Simulation summary

At the r2SCAN meta-GGA level, V4GaGeN2 in P-6m2 shows a plasma frequency of 3.89 eV, a rms Fermi velocity of 3.73 ×10⁵ m/s, a resistivity times mean free path of 12.9 ×10⁻¹⁶ Ω m², a lowest plasma frequency of 2.68 eV, a highest plasma frequency of 4.38 eV and a resistivity times mean free path along best axis of 9.79 ×10⁻¹⁶ Ω m².

According to r2SCAN meta-GGA, VMn2Co3 in Cmmm has a plasma frequency of 2.47 eV, a rms Fermi velocity of 2.74 ×10⁵ m/s, a resistivity times mean free path of 24.1 ×10⁻¹⁶ Ω m², a lowest plasma frequency of 2.38 eV, a highest plasma frequency of 2.61 eV and a resistivity times mean free path along best axis of 21.5 ×10⁻¹⁶ Ω m².

At the r2SCAN meta-GGA level, La3PdSn3Ge2 in P-62m shows a plasma frequency of 3.10 eV, a rms Fermi velocity of 4.51 ×10⁵ m/s, a resistivity times mean free path of 25.3 ×10⁻¹⁶ Ω m², a lowest plasma frequency of 2.10 eV, a highest plasma frequency of 3.49 eV and a resistivity times mean free path along best axis of 20.6 ×10⁻¹⁶ Ω m².

At the r2SCAN meta-GGA level, La2Ag3Zn2 in Cmcm shows a plasma frequency of 2.92 eV, a rms Fermi velocity of 3.23 ×10⁵ m/s, a resistivity times mean free path of 20.3 ×10⁻¹⁶ Ω m², a lowest plasma frequency of 2.31 eV, a highest plasma frequency of 3.53 eV and a resistivity times mean free path along best axis of 14.8 ×10⁻¹⁶ Ω m².

According to r2SCAN meta-GGA, MgAg3Au2 in Cmmm has a plasma frequency of 7.63 eV, a rms Fermi velocity of 12.1 ×10⁵ m/s, a resistivity times mean free path of 10.5 ×10⁻¹⁶ Ω m², a lowest plasma frequency of 7.32 eV, a highest plasma frequency of 7.93 eV and a resistivity times mean free path along best axis of 9.97 ×10⁻¹⁶ Ω m².

At the r²SCAN+rVV10 level, BiSn4Se5 in I4 shows a plasma frequency of 3.14 eV, a rms Fermi velocity of 6.05 ×10⁵ m/s, a resistivity times mean free path of 32.5 ×10⁻¹⁶ Ω m², a lowest plasma frequency of 2.40 eV, a highest plasma frequency of 4.25 eV and a resistivity times mean free path along best axis of 20.7 ×10⁻¹⁶ Ω m².

At the r²SCAN+U level, LaCu3Pd4O12 in Im-3 shows a plasma frequency of 2.13 eV, a rms Fermi velocity of 2.76 ×10⁵ m/s, a resistivity times mean free path of 33.3 ×10⁻¹⁶ Ω m² and a spin polarisation of current of 26 %.

According to r2SCAN meta-GGA, Mg5RhAu2In2 in P4/mbm has a plasma frequency of 5.75 eV, a rms Fermi velocity of 8.68 ×10⁵ m/s, a resistivity times mean free path of 13.7 ×10⁻¹⁶ Ω m², a lowest plasma frequency of 5.73 eV, a highest plasma frequency of 5.76 eV and a resistivity times mean free path along best axis of 13.1 ×10⁻¹⁶ Ω m².

According to r2SCAN meta-GGA, BaCaPd2Ga2 in P-3m1 has a plasma frequency of 4.51 eV, a rms Fermi velocity of 6.24 ×10⁵ m/s, a resistivity times mean free path of 17.2 ×10⁻¹⁶ Ω m², a lowest plasma frequency of 1.56 eV, a highest plasma frequency of 5.41 eV and a resistivity times mean free path along best axis of 12.2 ×10⁻¹⁶ Ω m².

At the r2SCAN meta-GGA level, ZrTi5C3 in C2/m shows a plasma frequency of 3.02 eV, a rms Fermi velocity of 2.85 ×10⁵ m/s, a resistivity times mean free path of 16.5 ×10⁻¹⁶ Ω m², a lowest plasma frequency of 2.71 eV, a highest plasma frequency of 3.18 eV and a resistivity times mean free path along best axis of 14.9 ×10⁻¹⁶ Ω m².

According to r2SCAN meta-GGA, Ti3Ir in Immm has a plasma frequency of 3.72 eV, a rms Fermi velocity of 3.11 ×10⁵ m/s, a resistivity times mean free path of 12.0 ×10⁻¹⁶ Ω m², a lowest plasma frequency of 2.99 eV, a highest plasma frequency of 4.06 eV and a resistivity times mean free path along best axis of 9.91 ×10⁻¹⁶ Ω m².

According to r2SCAN meta-GGA, Ca4CuAu in C2/c has a plasma frequency of 3.05 eV, a rms Fermi velocity of 3.95 ×10⁵ m/s, a resistivity times mean free path of 22.6 ×10⁻¹⁶ Ω m², a lowest plasma frequency of 2.89 eV, a highest plasma frequency of 3.34 eV and a resistivity times mean free path along best axis of 18.7 ×10⁻¹⁶ Ω m².